ordered Ga₀.₄Al₀.₆As (I4̄m2, tetragonal) by GFN1-xTB (tight binding) → mean atomic volume 23 Å³/atom
Ge₂SeS₂ (Cc, monoclinic) by DFT-PBEsol → directionally averaged long-wavelength refractive index 2.584
K₂CaH₃F (Immm, orthorhombic), (001)-plane biaxial strain: -0.5% by PET-MAD-S 1.6 (machine-learned potential) → lowest zone-center optical phonon frequency (negative if imaginary) 60.69 cm⁻¹
ordered NiGa₀.₂₅Al₀.₇₅ (P4/mmm, tetragonal) by DFT-HSE06 → calculated E_gap 0.0 eV